Computed values

When a Co atom (bonded to 4 C and Co, and to N and Si of the surface) of intact adsorbed dicobalt hexacarbonyl tert-butylacetylene on bare (0001)-oriented β-Si3N4 surface (at a coverage of 0.67/nm²) is calculated with PBEsol ΔSCF on r2SCAN+rVV10 geometries (remark: its lab check passed, but had no case like this; the surface is metastable, as it has a lower form; partly dissociated, with a bond stretched by over 18%; its calibration, in a metal, may not carry over; at best metastable, as a reacted form is lower; a bond of the surface opens; less sure for a transition metal in a compound), the E_B(Co 2p3/2) (adsorbate-free surface E_vac = 0, calibrated to one experimental line) is 785.27 eV.
We ran r2SCAN ΔSCF on r2SCAN+rVV10 geometries on a surface Co atom (bonded to 9 Co, and to Cl and Ti of the adsorbate; 0.1 Å above the adsorbate-free surface's top heavy atom; one of 2 alike) beside the adsorbed product of the step TiCl3* → TiCl2* + Cl* (earlier: TiCl4 dissociates at its bond to Cl) on bare Co(0001) surface (at a coverage of 1.19/nm²) (remark: its lab check passed, but had no case like this; its calibration, in a metal, may not carry over; the product may have lower forms; about the mean of a spin-split line) and found that its Co 2p3/2 binding energy (referenced to the Fermi level, calibrated to one measured line) is 778.32 eV.
We ran PBEsol ΔSCF on r2SCAN+rVV10 geometries on a Co atom (in C5H5Co; bonded to 5 C, and to 4 Al of the surface) of the adsorbed product of the step CoCp2 → Co(C5H5)* + C5H5* on bare Al(111) surface (at a coverage of 0.91/nm²) (remark: its lab check passed, but had no case like this; its calibration, in a metal, may not carry over; the product may have lower forms; less sure for a transition metal in a compound) and found that its Co 2p3/2 binding energy (referenced to the Fermi level, calibrated to one measured line) is 778.53 eV.
When a Co atom (in C12H10Co2O6; bonded to 4 C and Co, and to O of the surface) of reacted dicobalt hexacarbonyl tert-butylacetylene (rearranged) on hydroxylated (-111) surface of monoclinic ZrO2 with 4.5 bridging OH groups per nm² (at a coverage of 0.75/nm²) is calculated with r2SCAN ΔSCF on r2SCAN+rVV10 geometries (remark: its lab check passed, but had no case like this; its calibration, in a metal, may not carry over; other products may be lower; less sure for a transition metal in a compound), the E_B(Co 2p3/2) (adsorbate-free surface E_vac = 0, calibrated to one experimental line) is 786.06 eV.
When a Co atom (in C11H10Co2O5; bonded to 4 C and Co, and to Ir of the surface) of the adsorbed product of the step CCTBA → CO* + C11H10Co2O5* (CCTBA dissociates at its Co-C bond) on bare Ir(111) surface (at a coverage of 0.98/nm²) is calculated with RPBE ΔSCF on r2SCAN+rVV10 geometries (remark: its lab check passed, but had no case like this; its calibration, in a metal, may not carry over; the product may have lower forms; less sure for a transition metal in a compound), the Co 2p3/2 binding energy (referenced to the Fermi level, calibrated to one measured line) is 778.66 eV.